DFT results

RPA@PBEsol predicts that Mn5Fe intermetallic in P-6m2, no. 187 (remark: doubtful: it includes the strain energy of another functional's geometry) has a ΔE_mix vs. P6/mmm Fe and P6/mmm Mn of -4.324 meV/atom.

PBEsol+SOC gives MnFe5 intermetallic in P6/mmm, no. 191 (remark: doubtful: the cell and its end members may not have kept one structure) a ΔE_mix vs. P6/mmm Fe and P6/mmm Mn of 5.396 meV/atom.